DFT results

CoCu16La7O32 (P1) by HSE06 → largest atom-resolved magnetic moment 3.09 μB, Js 0.21 T
CoMnAs (Pnma) by r2SCAN → largest atom-resolved magnetic moment 3.70 μB, Js 0.90 T, magnitude of the spin polarisation P at the Fermi energy 7 %, ferromagnetic stabilization energy relative to the lowest competing magnetic order 30 meV per magnetic atom
Al3CuHf2 (R-3m) by r2SCAN (remark: the magnetic order is undecided) → largest atom-resolved magnetic moment 0.18 μB, Js 0.07 T, magnitude of the spin polarisation P at the Fermi energy 17 %, ferromagnetic stabilization energy relative to the lowest competing magnetic order 3 meV per magnetic atom
W12Sc11ZnO48 (P1) by r2SCAN+U (remark: the magnetic order is undecided) → largest atom-resolved magnetic moment 0.45 μB, Js 0.01 T, ferromagnetic stabilization energy relative to the lowest competing magnetic order -1 meV per magnetic atom
Ti4SiN2 (P6_3/mmc) by r2SCAN (remark: the magnetic order is undecided) → largest atom-resolved magnetic moment 0.23 μB, Js 0.12 T, magnitude of the spin polarisation P at the Fermi energy 15 %, ferromagnetic stabilization energy relative to the lowest competing magnetic order 1 meV per magnetic atom
mawbyite (PbFe2As2O10H2) by r2SCAN+U → largest atom-resolved magnetic moment 3.99 μB, Js 0.00 T, ferromagnetic stabilization energy relative to the lowest competing magnetic order -30 meV per magnetic atom
CoCd4In7Sn4As16 (I-4) by r2SCAN+rVV10 → largest atom-resolved magnetic moment 1.99 μB, Js 0.03 T, magnitude of the spin polarisation P at the Fermi energy 89 %, ferromagnetic stabilization energy relative to the lowest competing magnetic order 16 meV per magnetic atom
PbNi7Ta16O48 (P-1) by r2SCAN+U (remark: the magnetic order is undecided) → largest atom-resolved magnetic moment 1.72 μB, Js 0.03 T, ferromagnetic stabilization energy relative to the lowest competing magnetic order -3 meV per magnetic atom
NiLa3Si3 (Imm2) by r2SCAN (remark: the magnetic order is undecided) → largest atom-resolved magnetic moment 0.09 μB, Js 0.04 T, magnitude of the spin polarisation P at the Fermi energy 21 %
Pb3FeMn2 (Cmmm) by r2SCAN → largest atom-resolved magnetic moment 3.85 μB, Js 0.87 T, magnitude of the spin polarisation P at the Fermi energy 1 %, ferromagnetic stabilization energy relative to the lowest competing magnetic order 44 meV per magnetic atom
NiBa2 (C2/m) by r2SCAN → largest atom-resolved magnetic moment 0.37 μB, Js 0.00 T, magnitude of the spin polarisation P at the Fermi energy 1 %, ferromagnetic stabilization energy relative to the lowest competing magnetic order -11 meV per magnetic atom
Ni4Fe (Cmmm) by r2SCAN → largest atom-resolved magnetic moment 3.15 μB, Js 1.29 T, magnitude of the spin polarisation P at the Fermi energy 58 %, ferromagnetic stabilization energy relative to the lowest competing magnetic order 30 meV per magnetic atom [experiment: Ni0.8Fe0.2 (alloy, Fm-3m): saturation magnetisation 1 T (Brillouin light scattering)]